Computed values

r2SCAN run on MgZnO2 (Pmc21) with Mo on 3.12% of the Zn sites (6.6×10²⁰ cm⁻³), ordered alloy, periodic array of neutral dopants, at the undoped r2SCAN lattice, site symmetry 1, no spin-orbit coupling (remark: not checked against measurements; another form is close in energy, and other methods may prefer it) finished: magnetic moment per dopant atom = 2.99 Bohr magnetons, on-site magnetic moment of molybdenum = 2.33 Bohr magnetons, spin moment on the atoms adjacent to Mo = 0.22 Bohr magnetons
LAK on r2SCAN geometries run on Fd-3m Si_(1−x)Mn_x with x = 0.781% (3.9×10²⁰ substitutional Mn atoms per cm³), periodic dopants in the neutral charge state, lattice vectors of the r2SCAN-relaxed undoped host, spin-orbit effects omitted (remark: not checked against measurements) finished: magnetic moment per dopant atom = 3 Bohr magnetons, on-site magnetic moment of manganese = 3.57 Bohr magnetons, spin moment on the atoms adjacent to Mn = -0.35 Bohr magnetons
HSE06 on r2SCAN geometries run on InGaZnO4 (R3m) with Ti on 25% of the Zn sites (3.1×10²¹ cm⁻³), crystal with Ga and Zn in separate layers, periodic array of neutral dopants, at the undoped r2SCAN lattice, site symmetry m, no spin-orbit coupling (remark: not checked against measurements; another form is close in energy, and other methods may prefer it; unreliable, as the coarse k-mesh may polarize the carriers falsely) finished: magnetic moment per dopant atom = 1.03 Bohr magnetons, on-site magnetic moment of titanium = 0.88 Bohr magnetons, spin moment on the atoms adjacent to Ti = -0.01 Bohr magnetons
TASK on r2SCAN geometries run on Ce-doped Zn2SnO4 (P4122) with 3.12% of the Zn sites substituted (7.7×10²⁰ cm⁻³), ordered array of neutral impurities, 4 nearest-neighbor O, pure host's r2SCAN lattice, spin-orbit coupling neglected (remark: not checked against measurements; the relaxation didn't fully converge) finished: magnetic moment per dopant atom = 0.98 Bohr magnetons, on-site magnetic moment of cerium = 0.93 Bohr magnetons, spin moment on the atoms adjacent to Ce = -0.04 Bohr magnetons
HSE06 on r2SCAN geometries run on O-doped BAs (F-43m, 6.25% of As sites substituted, 2.3×10²¹ cm⁻³), neutral dopant superlattice, r2SCAN cell parameters of the undoped host, mm2 (C2v) symmetry at the dopant, SOC excluded (remark: not checked against measurements) finished: magnetic moment per dopant atom = 1 Bohr magnetons, on-site magnetic moment of oxygen = 0.03 Bohr magnetons, spin moment on the atoms adjacent to O = 0.35 Bohr magnetons